DFT results

We ran DFT-r2SCAN on a neutral V vacancy in AgVF6 (C2/m) (32-atom cell, from the pure elements) (remark: doubtful: it includes the strain energy of another functional's geometry) and found that its formation energy is 16.32 eV.
When the (10-10) D019 SnNi3 surface (t_film = 4.5 Å) is calculated with PBEsol+DMFT, the largest lasting moment of a d shell in the paramagnet is 0.373 μB, the largest instantaneous moment of a d shell is 1.025 μB and the mass enhancement of the quasiparticles is 2.042.
When a Mo_{W} center (site 3 of 3) in ReW3Se8 (Pmm2, #25) (substituted fraction x = 1/6) is calculated with rev-vdW-DF2, the substitution energy is -0.42 eV.
When a V_{S}^{0} center (site 2 of 4) in MnS2 (Pm, #6) (periodic cell with 24 atoms) is calculated with DFT-HSE06, the density of states within about 0.4 eV of the Fermi level is 0.121 states/eV per atom.
When Rh2TaMg (I4/mmm, #139) is calculated with PET-OMAD-S (machine-learned potential), the bulk modulus is 196 GPa.
When V4Pd3 (P6/mmm) is calculated with DFT-r2SCAN, the formation energy is 0.01 eV per atom.
We ran r2SCAN+D3(BJ)+SOC on a V_{Ta}^{0} center in Ru3WTa4 (I4/mmm, #139) (periodic cell with 32 atoms) and found that its density of states within about 0.4 eV of the Fermi level is 0.541 states/eV per atom.
We ran HISS on a two-dimensional (2D) nanosheet of CoS2O6F2 (P-3, #147) (2-layer-thick film) and found that its magnetic moment is 0.27 μB per atom.